{"compound": "orthorhombic Cs2SiAsP", "space_group": "Ima2, orthorhombic", "method": "LAK", "hole mass (harmonic mean over directions) [m_e]": 0.798}
{"compound": "tetragonal Sn4GeTe5", "space_group": "I4, tetragonal", "method": "GLLB-SC", "hole mass (harmonic mean over directions) [m_e]": 0.159}
{"compound": "tetragonal MgNa2SnSe4", "space_group": "I-4, tetragonal", "system": "in the unit cell of MgAg2SnSe4", "method": "DFT (PBEsol)", "remark": "doubtful", "hole mass (harmonic mean over directions) [m_e]": 0.697}
{"compound": "tetragonal GaAl4P5", "space_group": "I-4m2, tetragonal", "system": "in the unit cell of GaAl4As5", "method": "SCAN", "hole mass (harmonic mean over directions) [m_e]": 0.305}
{"compound": "trigonal BaOsGeO6", "space_group": "P312, trigonal", "method": "rSCAN", "remark": "doubtful: the gap is so narrow that the bands may be inverted", "hole mass (harmonic mean over directions) [m_e]": 1.595}
{"compound": "monoclinic C12H6N2O2S2", "space_group": "P2_1/c, monoclinic", "system": "under 4 GPa", "method": "TASK", "remark": "doubtful", "hole mass (harmonic mean over directions) [m_e]": 3.000}
{"compound": "rhombohedral CaLi4As2", "space_group": "R-3m, rhombohedral", "method": "DFT (r2SCAN)", "hole mass (harmonic mean over directions) [m_e]": 0.369}
{"compound": "CuC2N3", "space_group": "Pnma", "system": "at 12 GPa", "method": "DFT (PBEsol)", "remark": "doubtful", "hole mass (harmonic mean over directions) [m_e]": 1.704}
{"compound": "tetragonal Rb2GeBr2I2", "space_group": "I4/mmm, tetragonal", "system": "under biaxial strain of -2% in the (001) plane", "method": "DFT (PBEsol)", "hole mass (harmonic mean over directions) [m_e]": 0.107, "energy relative to the unstrained cell [meV/atom]": 4.946, "mean in-plane stress, positive in tension [GPa]": -1.069}
{"compound": "CaF2", "space_group": "Fm-3m", "system": "+1.5% biaxial strain in the (110) plane", "method": "SCAN+rVV10", "hole mass (harmonic mean over directions) [m_e]": 1.981, "energy relative to the unstrained cell [meV/atom]": 3.398, "mean in-plane stress, positive in tension [GPa]": 2.384}
{"compound": "ScInTe3", "space_group": "Cmc21", "method": "DFT (LDA)", "hole mass (harmonic mean over directions) [m_e]": 0.395}
{"compound": "Mg4SnSe2Te3", "space_group": "R3m", "method": "DFT (r2SCAN)", "remark": "doubtful: the gap is so narrow that the bands may be inverted", "hole mass (harmonic mean over directions) [m_e]": 0.484}
{"compound": "orthorhombic CrBrI2", "space_group": "Cmcm, orthorhombic", "method": "rVV10", "remark": "not the ground state", "hole mass (harmonic mean over directions) [m_e]": 3.715, "largest spin moment on one atom [μB]": 2.925, "energy relative to the Ama2 structure [meV/atom]": -4.81}
{"compound": "monoclinic ZrPtS4", "space_group": "P2/m, monoclinic", "system": "ε_[001] = -0.5%, uniaxial", "method": "rVV10", "remark": "doubtful", "hole mass (harmonic mean over directions) [m_e]": 0.583}
{"compound": "monoclinic In2Si2O7", "space_group": "C2/m, monoclinic", "system": "under biaxial strain of -3% in the (010) plane", "method": "DFT (r2SCAN)", "remark": "doubtful", "hole mass (harmonic mean over directions) [m_e]": 2.289}
{"compound": "CsSbF4", "space_group": "C2", "method": "DFT (PBEsol)", "remark": "doubtful", "hole mass (harmonic mean over directions) [m_e]": 4.752}
{"compound": "orthorhombic PbNb2O6", "space_group": "Pmma, orthorhombic", "method": "DFT (r2SCAN)", "hole mass (harmonic mean over directions) [m_e]": 1.401, "median energy of the optical transitions [eV]": 5.727}
{"compound": "C14H16N2Se6", "space_group": "P-1", "system": "at 4 GPa", "method": "rVV10", "remark": "doubtful", "hole mass (harmonic mean over directions) [m_e]": 1.984}
{"compound": "tetragonal CO2", "space_group": "P4_2/mnm, tetragonal", "system": "under 1 GPa", "method": "MGGAC", "remark": "doubtful", "hole mass (harmonic mean over directions) [m_e]": 2.929}
{"compound": "tetragonal Al2SSe2", "space_group": "I4_1md, tetragonal", "system": "ε_[110] = -2.4%, uniaxial", "method": "rSCAN", "hole mass (harmonic mean over directions) [m_e]": 0.669}
{"compound": "C5H12Cl2N2Pd", "space_group": "P212121", "system": "at 3 GPa", "method": "DFT (r2SCAN)", "remark": "doubtful", "hole mass (harmonic mean over directions) [m_e]": 4.594}
{"compound": "GeBr4", "space_group": "I-42m", "method": "HSE06+D3", "remark": "doubtful", "hole mass (harmonic mean over directions) [m_e]": 2.111}
{"compound": "trigonal S", "space_group": "P3_221, trigonal", "system": "under biaxial strain of +1.5% in the (11-20) plane", "method": "DFT (LDA)", "remark": "doubtful: it relaxed to a cell whose proportions differ from the given one's by over 8%", "hole mass (harmonic mean over directions) [m_e]": 1.181, "energy relative to the unstrained cell [meV/atom]": 2.420, "mean in-plane stress, positive in tension [GPa]": 1.283}
{"compound": "Cu2SrSe2", "space_group": "P-3m1", "method": "LDA (VWN)", "hole mass (harmonic mean over directions) [m_e]": 0.163}
{"compound": "monoclinic Ga2STe2", "space_group": "C2/m, monoclinic", "method": "DFT (LDA)", "hole mass (harmonic mean over directions) [m_e]": 0.388}
{"compound": "tetragonal CClAs", "space_group": "I4mm, tetragonal", "system": "under 1.5 GPa", "method": "rVV10", "remark": "doubtful", "hole mass (harmonic mean over directions) [m_e]": 0.941}
{"compound": "tetragonal Na5CuO2Te", "space_group": "P4/mmm, tetragonal", "method": "DFT (PBEsol)", "hole mass (harmonic mean over directions) [m_e]": 1.171, "shear modulus (Hill average) [GPa]": 15.92, "Young's modulus (Hill average) [GPa]": 41.46, "elastic constant C11 [GPa]": 63.69, "elastic constant C12 [GPa]": 12.58}
{"compound": "Mg2ZnBN3", "space_group": "P63/mmc", "system": "-0.75% biaxial strain in the (0001) plane", "method": "GLLB-SC", "hole mass (harmonic mean over directions) [m_e]": 0.475}
{"compound": "MgO", "space_group": "Pm-3m", "system": "at 8 GPa", "method": "WC", "hole mass (harmonic mean over directions) [m_e]": 1.106}
{"compound": "trigonal Sc2Zn2O5", "space_group": "P-3m1, trigonal", "method": "AM05", "remark": "doubtful", "hole mass (harmonic mean over directions) [m_e]": 1.270}
{"compound": "orthorhombic Mo2VReS8", "space_group": "Imm2, orthorhombic", "system": "under biaxial strain of +2.4% in the (010) plane", "method": "r2SCAN+rVV10", "remark": "doubtful: the gap is so narrow that the bands may be inverted", "hole mass (harmonic mean over directions) [m_e]": 0.721}
{"compound": "orthorhombic MgCd3Se3Te", "space_group": "Amm2, orthorhombic", "system": "in the unit cell of MgZn3Se3Te", "method": "DFT (PBEsol)", "remark": "doubtful: a control may not isolate what it is meant to, or may not be quite as described", "hole mass (harmonic mean over directions) [m_e]": 0.263}